Computed values

amorphous In-Zn oxide (In:Zn = 1:1), O atom (of those within 4 Å) whose 1s level changes most at interstitial H (charge -1); HSE06 ΔSCF on r2SCAN geometries (remark: not checked against measurements; a learned potential made the glass; some sites may ionize in a larger cell; some sites aren't minima in HSE06; some sites include a lasting rearrangement of the glass; most sites probably have a lower form); dispersion (1 s.d.) of oxygen 1s core-level shifts among 29 sites: 0.34 eV
HfZrO4 [Pc], N interstitial (N_i), net spin 1 μB at charge +4 and 0 μB at charge +3, in a metastable form at charge +4; HISS (remark: one charge is never the lowest (negative U); the host also self-traps holes; such values missed their lab check); vertical optical transition energy for hole ionization at q = +4: 2.11 eV
6-layer stack of BN in Ab Bc Ca Bc Ab Bc stacking, sites lettered from the bottom, anions in capitals; rev-vdW-DF2 with spin-orbit coupling (remark: not checked against measurements); difference in mean electrostatic potential at the atomic sites (layer 2 minus layer 1, counted from the bottom): 163.0 mV; difference in mean electrostatic potential at the atomic sites (layer 3 minus layer 2, counted from the bottom): 137.4 mV; difference in mean electrostatic potential at the atomic sites (layer 4 minus layer 3, counted from the bottom): -136.0 mV; difference in mean electrostatic potential at the atomic sites (layer 5 minus layer 4, counted from the bottom): -138.1 mV; difference in mean electrostatic potential at the atomic sites (layer 6 minus layer 5, counted from the bottom): 103.0 mV
SiI2OH(a) → SiIOH(a) + I(a) on the Si-terminated (110) face of Mo5Si3; rev-vdW-DF2; r(Si···I) of the scissile bond in the transition structure: 2.77 Å; abs(ν_imag) at the TS, rigid slab: 29 1/cm; net Bader charge of the adsorbate at the transition state: -0.36 e; ZPE(TS) − ZPE(reactant state): -0.02 eV
cubic Sc2O3 [Ia-3], K replacing Sc (K_Sc), on the 8a site with 6 O neighbours at a mean 2.12 Å, with the pure elements as reservoirs; HSE06 (remark: a hybrid suits this metal reservoir poorly; not checked against measurements); formation energy with the Fermi level at midgap: 7.75 eV; favoured charge state with the Fermi energy at the middle of the band gap: -2 e; formation energy at the VBM for charge state +2: 10.37 eV; formation energy at the VBM for charge state +1: 10.78 eV; formation energy at the VBM for charge state 0: 11.41 eV; formation energy at the VBM for charge state -1: 12.36 eV
clean TiN(100) surface, surface Ti atom (bonded to 5 N, and to N of the adsorbate; 0.1 Å below the adsorbate-free surface's top heavy atom) beside the adsorbed product of the step SiH2(NHtBu)2 → SiH2(NHtBu)* + NHtBu*, coverage 0.86 per nm²; r2SCAN ΔSCF on r2SCAN+rVV10 geometries (remark: its lab check passed, but had no case like this; the program warned about the relaxation's electronic state; its calibration, in a metal, may not carry over; the product may have lower forms); Ti 2p3/2 core-level binding energy relative to EF (calibrated against one experimental peak): 454.73 eV
aqueous-phase rupture of the Ti–N linkage in Ti(OH)3-NH2, a molecular model of surface-oxidised titanium nitride, by H2O2 whose O–O bond stays unbroken, 3 further explicit waters, etchant at 1 mol/L, a path on which the metal first binds the new group; LC-ωPBE-D3(BJ)/SMD//B3LYP-D4 (remark: this method missed its lab check; in ωB97M-V/SMD it lies below a neighboring minimum, so is no barrier from that side; includes the metal's uptake of water; the metal may hold too few waters); TS3 free energy referenced to the free reactants (H transfer, 25 °C): -10.2 kJ mol⁻¹
dissociation of adsorbed SiCl4 into adsorbed SiCl3 and adsorbed Cl on the Si-terminated (011) surface of MnP-type RhSi (b < a < c setting) precovered with 10.1 F per nm², 1.58 nm² cell; harmonic transition-state theory on rev-vdW-DF2 (remark: this method missed its lab check on clean surfaces' barriers; the surface itself rearranges; the layer rearranges into a lower form than its reference; the layer has a lower arrangement that the search missed; the saddle has no imaginary mode on a rigid slab; counts from the reactant's rearranged layer; the top may be too high, as its layer is in a higher form than the reactant's; may include a further rebuilding of the surface; the saddle is mainly another motion than the bond's breaking; may be too fast, as any rise to the separated fragments isn't counted); log10 of the rate constant of the forward reaction in s⁻¹ at 200 °C: -10.7; log10 of the rate constant of the forward reaction in s⁻¹ at 300 °C: -6.7; log10 of the rate constant of the forward reaction in s⁻¹ at 400 °C: -3.9
CO adsorbed on CO-covered Ir(111) (initial coverage 7.8 per nm²), 1.03 nm² cell; r2SCAN+rVV10//rev-vdW-DF2 (remark: the same calculation in rev-vdW-DF2 missed its lab check on clean surfaces; the layer rearranges into a higher form than its reference, and a lower one may exist); ΔE_ads (negative for stable adsorption): -1.89 eV; E_ads − E_ads(clean surface), positive if weaker: 0.53 eV
AlH2Cl(a) → AlH2(a) + Cl(a) on the Al-terminated (10-11) face of Ni2Al3; rev-vdW-DF2 (remark: this method missed its lab check); Ea from the adsorbed reactant: 0.21 eV; transition-state energy referenced to the vapor-phase reactant: -2.11 eV
Si-I, Au–Ga defect pair (Au_Si–Ga_Si), charge 0, spin 1, about C3v symmetry, nucleus: Si with 4 Si at 2.35 to 2.36 Å, 5.94 Å from the atom with the most spin, mean of 6 alike; HSE06 (remark: the ground state is unsure); spin density integrated over the atom's Voronoi cell: 0.032 electrons; PAW-sphere s spin population of the atom: 0.002 electrons; PAW-sphere p spin population of the atom: 0.013 electrons; integrated d spin density inside the atomic PAW sphere: 0.001 electrons
gaseous AsEt3, name: triethylarsine; G0W0@ωB97X-D3(BJ)//ωB97X-D3(BJ) (remark: not checked against measurements); negative of the energy of occupied level 10 relative to vacuum, counted from the highest, degenerate levels grouped: 20.1 eV; negative of the energy of occupied level 11 relative to vacuum, counted from the highest, degenerate levels grouped: 21.1 eV; negative of the energy of occupied level 12 relative to vacuum, counted from the highest, degenerate levels grouped: 24.0 eV; negative of the energy of occupied level 13 relative to vacuum, counted from the highest, degenerate levels grouped: 24.6 eV
Ga-Zn-O in the amorphous phase (Ga:Zn at. ratio 1:1), O atom (bonded to 3 Ga; 3.66 Å from the defect) at an O vacancy (charge 0; the missing O was bonded to 3 Ga; nearest metals Ga at 1.5 Å, Ga at 1.9 Å, Ga at 2.1 Å, Zn at 3.2 Å and Zn at 3.6 Å); r2SCAN (remark: not checked against measurements; a learned potential made the glass; includes a lasting rearrangement of the glass; with the core hole its sign may differ); ΔEB(O 1s, initial state) with respect to the pristine-film O average: 0.28 eV; initial-state O 1s core-level binding energy shift relative to the same atom in the defect-free structure: -0.09 eV
amorphous In-Ga-Zn-O (In:Ga:Zn = 1:1:4), O atom (bonded to 1 In, 2 Ga and 1 Zn; 3.49 Å from the defect) at interstitial H (charge -1; as a hydroxyl; nearest metals Ga at 2.5 Å, Zn at 2.6 Å, Zn at 2.6 Å, Zn at 2.9 Å and Ga at 2.9 Å); r2SCAN (remark: such values missed their lab check; a learned potential made the glass; it may ionize in a larger cell; metals trap two of the electrons, and in HSE06 such forms are almost never as stable as charge +1); ¹⁷O quadrupolar coupling constant C_Q: 2.66 MHz; ηQ: 0.53
WC [P-6m2], free-standing [0001] nanowire (d = 1.59 nm), 54 atoms per repeat, as W27C27; PBEsol on rescaled r2SCAN geometries (remark: this method missed its lab check on elements' work functions); Φ: 5.17 eV
gaseous Ru(Me-amd), name: (N,N'-dimethylacetamidinato)ruthenium; binary-encounter-Bethe (BEB) theory on G0W0 levels//ωB97X-D3(BJ) (remark: not checked against measurements; a ground state's spin is unsure); total electron ionization cross section at 8 eV: 0.646 Å²; total electron ionization cross section at 10 eV: 2.15 Å²; total electron ionization cross section at 12 eV: 3.95 Å²; total electron ionization cross section at 15 eV: 6.88 Å²; total electron ionization cross section at 20 eV: 12.2 Å²; total electron ionization cross section at 30 eV: 19.1 Å²